First-principles data

Sr_Ca in intermetallic BaCaAg2Zn2 in C2/m (1 out of 4) was studied in DFT-HSE06, where its substitution energy equals 0.3 eV.
Within TM, Zn_Si in cadmium silicon diphosphide chalcopyrite (1 out of 8) (remark: doubtful: it includes the strain energy of another functional's geometry) is found to have a substitution energy of 2.1 eV.
Cu substituting for B in cubic BAs (1 in 27) was studied in DFT-HSE06 (remark: doubtful: it includes the strain energy of another functional's geometry), where its substitution energy equals 2.8 eV.
Pt_In (site 1 of 2) in bixbyite indium sesquioxide in Ia-3 (1 out of 16) was studied in DFT-HSE06 (remark: doubtful: it includes the strain energy of another functional's geometry), where its substitution energy equals 4.1 eV.
P_Te (site 1 of 6) in magnesium cadmium mercury telluride (MgCd4HgTe6) in Cm (1 out of 18) was studied in DFT-r2SCAN, where its substitution energy equals 1.6 eV.
Zn_Au in barium gold oxide (Ba5Au2O8) in I4/mmm (1 out of 4) was studied in DFT-PBEsol, where its substitution energy equals -0.5 eV.
Cu_Ru (next to 4 Al, 6 Ru and 4 Ta) in intermetallic TaRu5Al4 in P4/mmm (1 out of 20) was studied in DFT-PBEsol, where its substitution energy equals 1.1 eV.
Within DFT-PBEsol, Ba_Sr (9-fold site) in intermetallic Sr5MgZn2 in Fmmm (1 out of 20) is found to have a substitution energy of 0.1 eV.